Calculated properties

ordered MnS0.5Se0.5 (P-6m2, no. 187), uniaxially strained by +2% along [1-100] | DFT (PBEsol) | mean lateral strain ε_lat -0.199 %
Ba2Mn2Sb2O (P6_3/mmc, no. 194), uniaxially strained by -1.5% along [0001] | DFT (PBE) | mean lateral strain ε_lat 0.325 %
ordered Cd0.375Zn0.625S (P3m1, no. 156), uniaxially strained by +2% along [1-100] | r2SCAN meta-GGA | mean lateral strain ε_lat -0.606 %
Mg3CdZn2O6 (P3m1), -1% uniaxial strain along [11-20] | DFT (PBE) | mean lateral strain ε_lat 0.337 %
MgAu2Al (P6_3/mmc, no. 194), uniaxially strained by -2% along [0001] | DFT (PBE) | mean lateral strain ε_lat 0.423 %
C36 NbCo2 (P6_3/mmc, no. 194), uniaxially strained by +1.6% along [1-100] | r2SCAN meta-GGA | mean lateral strain ε_lat -0.436 %
SnPtSe4 (P-3m1, no. 164), uniaxially strained by +1.5% along [11-20] | PBE+D3(BJ) | mean lateral strain ε_lat -0.684 %
wurtzite ZnO, uniaxially strained by +1.2% along [0001] | DFT (PBE) | mean lateral strain ε_lat -0.369 %
10H-ZnS (P63mc), -1.2% uniaxial strain along [0001] | DFT (PBE) | mean lateral strain ε_lat 0.282 %
Pb2ZrTiO6 (R3m), -2% uniaxial strain along [0001] | DFT (PBEsol) | mean lateral strain ε_lat 0.479 %
Mo2S3Se (P3m1), +2.4% uniaxial strain along [11-20] | PBE+D3(BJ) | mean lateral strain ε_lat -0.455 %
Sc3Al2N5 (R-3m), -0.5% uniaxial strain along [0001] | DFT (PBEsol) | mean lateral strain ε_lat 0.083 %
InAlP2 (P-4m2), +0.5% uniaxial strain along [110] | DFT (PBE) | mean lateral strain ε_lat -0.169 %
Zn3InGaO6 (R3m, no. 160), uniaxially strained by +1% along [0001] | DFT (PBE) | mean lateral strain ε_lat -0.299 %
trigonal K2GeF6, uniaxially strained by +1.5% along [0001] | DFT (PBEsol) | mean lateral strain ε_lat -0.240 %
ScLuO3 (P3m1, no. 156), uniaxially strained by -2% along [1-100] | DFT (PBEsol) | mean lateral strain ε_lat 1.122 %